* PbS$_{3}$Th (P2$_{1}$/m): DFT-PBEsol hole mass (harmonic mean over directions) 0.622 m_e
* HfLuMnNi$_{2}$ (Pmmm), superlattice with a 1 + 1 repeat: PET-OMat-S (machine-learned potential) formation energy -0.33 eV/atom
* Na$_{2}$SSeSr (P-3m1), superlattice with a 2 + 2 repeat: WC hole mass (harmonic mean over directions) 0.702 m_e
* MgAgAs-type PdSbYb: SevenNet-l3i5 (machine-learned potential) longitudinal speed of sound in a polycrystal 3.194 km/s, transverse speed of sound in a polycrystal 1.562 km/s, elastic Debye temperature 180.4 K
* C15 Co$_{2}$Nb (Fd-3m): PBEsol+DMFT largest lasting moment of a d shell in the paramagnet 0.249 μB, largest instantaneous moment of a d shell 1.754 μB, mass enhancement of the quasiparticles 1.396
* GaHf$_{2}$Ni$_{2}$Pd$_{2}$Zn (P-4m2), superlattice with a 2 + 2 repeat: DFT-r2SCAN volume 14.9 Å³/atom
* BaCaMgSr (Pmm2), superlattice with a 3 + 3 repeat: DFT-r2SCAN bulk modulus 15 GPa
* Ge$_{2}$Ni$_{3}$Pd (P4mm): DFT-r2SCAN density 9.195 g/cm³, mean distance to the nearest neighbour 2.359 Å, lattice constant a 3.556 Å, lattice constant c 6.110 Å, mean distance from Pd to its 9 nearest neighbours 2.679 Å
* AsCdFr (P-6m2): PET-MAD-S 1.6 (machine-learned potential) elastic constant C44 9.15 GPa, highest zone-centre vibration of the computed cell 183.7 cm⁻¹, Poisson's ratio (Hill average) 0.279, longitudinal speed of sound in a polycrystal 2.693 km/s, transverse speed of sound in a polycrystal 1.492 km/s, elastic Debye temperature 149.4 K
* TaTeSe3 (Ama2): TASK density of states within about 0.4 eV of the Fermi level 0.274 states/eV per atom
* Ir$_{10}$TaTi (Pmma), superlattice with a 2 + 2 repeat: DFT-PBEsol density of states within about 0.4 eV of the Fermi level 0.734 states/eV per atom
* Cr$_{4}$NbV (F-43m), superlattice with a 1 + 1 repeat: DFT (LDA) volume 12.5 Å³/atom
* wurtzite MgO: optB86b-vdW elastic constant C44 60.73 GPa, Poisson's ratio (Hill average) 0.330, longitudinal speed of sound in a polycrystal 7.891 km/s, transverse speed of sound in a polycrystal 3.979 km/s, elastic Debye temperature 581.0 K [experiment: MgO (Fm-3m): Debye temperature = 946 K (calorimetric, low-temperature limit); MgO (phase not stated): Poisson's ratio = 0.18 (zero pressure); MgO (rock salt, Fm-3m): longitudinal speed of sound = 9.67 km/s (300 K, Hill average of single-crystal constants, ultrasonic pulse), transverse speed of sound = 6.051 km/s (298 K, Hill average from single-crystal constants, ultrasonic pulse)]
* AlHfNTi$_{2}$ (Cmcm): DFT-r2SCAN density of states within about 0.4 eV of the Fermi level 0.514 states/eV per atom
* SrSbO2Cl (P21/m): DFT-r2SCAN hole mass (harmonic mean over directions) 1.390 m_e
* SrLiCuO2 (P-4m2), 2 + 2 superlattice: MACE-MPA-0 (machine-learned potential) formation energy -1.79 eV/atom